DFT results

When rock salt PbSe (+2% (001) biaxial strain) is calculated with r2SCAN (remark: without LO-TO splitting), the highest zone-center phonon frequency is 30 cm-1. Experimentally, unstrained PbSe (NaCl type, Fm-3m) has a zone-centre TO phonon of 44 cm⁻¹ (77 K).
We ran PBE on InNbO4 (P2/c) (+1.8% shear strain between [001] and [010]) and found that its energy relative to the unstrained cell is 0.829 meV/atom and its shear stress is 1.179 GPa.
We ran LDA on Sb₂Ga₂PAs₃ (Pm) and found that its hole mass (harmonic mean over directions) is 0.371 m_e.
When HfGeSiN4 (Cm) (+2.4% biaxial strain in the (001) plane) is calculated with HSE06@PBE, the theoretical band gap is 2.30 eV.